DFT results

InBr [Cmcm], substitutional Pb on the In site (PbIn), on 1 of 12 sublattice sites by PBEsol -> substitution energy 0.69 eV
Ti$_{4}$C$_{3}$N [R$\bar{3}$m], substitutional P on the N site (PN), on 1 of 4 sublattice sites by PBEsol -> substitution energy 3.37 eV
filled skutterudite Fe$_{4}$LaP$_{12}$, substitutional S on the P site (SP), on 1 of 24 sublattice sites by LDA (remark: doubtful: it includes the strain energy of another functional's geometry) -> substitution energy -0.68 eV
Sn$_{2}$GeSiO$_{8}$ [Pmmm], substitutional Bi on the Sn site (BiSn) (site 2 of 2), on 1 of 8 sublattice sites by PET-OMat-S+D3(BJ) (machine-learned potential) -> substitution energy 3.16 eV
GeS [R3m], Bi substituting for Ge, under -3% of biaxial strain in the (0001) plane, 1 in 16 by PBE (remark: doubtful) -> substitution energy 0.49 eV
Si6Ge3CSn2 [P1], As substituting for Ge (next to 1 Ge, 1 Si and 2 Sn), 1 in 12 by r²SCAN (remark: doubtful: it includes the strain energy of another functional's geometry) -> substitution energy -0.16 eV
Zr$_{2}$CS MAX phase, substitutional P on the S site (PS), on 1 of 8 sublattice sites by PET-OMat-S (machine-learned potential) -> substitution energy 0.88 eV
WHf$_{4}$C$_{5}$ [R$\bar{3}$m], substitutional Ti on the Hf site (TiHf) (site 1 of 2), on 1 of 12 sublattice sites by PBEsol -> substitution energy 0.32 eV